amorphous Ga-Zn mixed oxide with a molar Ga-to-Zn ratio of 5:1, Ga atom (bonded to 4 O; 3.52 Å from the defect) at an O vacancy (charge 0; the missing O was bonded to 3 Ga; nearest metals Ga at 1.5 Å, Ga at 1.5 Å, Ga at 2.4 Å, Ga at 2.9 Å and Ga at 3.3 Å) / DFT (r2SCAN) (remark: such values missed their lab check; a learned potential made the glass) / NQCC C_Q for Ga-71 -12.4 MHz / EFG tensor asymmetry 0.65
amorphous In-Ga oxide (In:Ga = 1:5), Ga atom (bonded to 5 O at 1.82 to 2.17 Å), defect-free, quenched sample 7 / r2SCAN with semicore states (remark: such values missed their lab check; a learned potential made the glass) / NQCC C_Q for Ga-71 13.2 MHz
glassy Ga2O3, Ga atom (bonded to 4 O; 3.12 Å from the defect) at interstitial H (charge -1; as a hydroxyl; nearest metals Ga at 2.5 Å, Ga at 2.6 Å, Ga at 3.1 Å, Ga at 3.1 Å and Ga at 3.2 Å) / HSE06 on r2SCAN geometries (remark: such values missed their lab check; a learned potential made the glass; metals trap two of the electrons; includes a lasting rearrangement of the glass) / NQCC C_Q for Ga-71 -20.7 MHz